Crystal; Space group; Case; Theory; Remark; Mean electron effective mass [electron masses]
monoclinic NaHSeO4; P21/c, monoclinic; on the lattice of NaHSO4; PBE; -; 0.65
rhombohedral GeC; R-3m, rhombohedral; -; GLLB-SC; doubtful; 0.39